DFT results

Within PBE, Cs3Tl3SnBi2 [Pmn21] is found to have a heat of formation of -0.25 eV atom⁻¹.

Li2ZnO2 [R-3m] was studied in r2SCAN, where its theoretical energy band gap equals 2.81 eV.

Within r2SCAN, Mn4Bi3Sb [P-6m2] is found to have a magnetic moment of 1.95 μB/atom.

Within r2SCAN, Li2PdGeO4 [P4/nmm] (NSP calculation) is found to have a volume of 12.3 Å^3/atom.

Rb2LiCuCl6 [Pnnm] was studied in r2SCAN+rVV10, where its volume equals 24.0 Å^3/atom.

Within r2SCAN, TaCoNi2 [Amm2] is found to have a volume of 11.9 Å^3/atom.

Within HSE06, TlRh2SbO6 [P63/m] is found to have a theoretical Eg (direct) of 3.50 eV.

CsGaGeO4 [P63] was studied in r2SCAN+rVV10, where its elastic shear modulus equals 30 GPa and its Young's modulus equals 78 GPa.

Rb2U3O9 [Pmmm] was studied in r2SCAN, where its heat of formation equals -3.18 eV atom⁻¹.

Within evGW0 from r2SCAN, LiSrScF6 [P-31c] is found to have a minimum vertical QP gap in eigenvalue-only self-consistent GW with fixed W (evGW0) of 12.66 eV.

KLiS2O7 [P1] was studied in HSE06, where its theoretical energy band gap equals 7.15 eV.

Within PBE, Mg2Fe3Ge [R-3m] is found to have a volume of 14.4 Å^3/atom.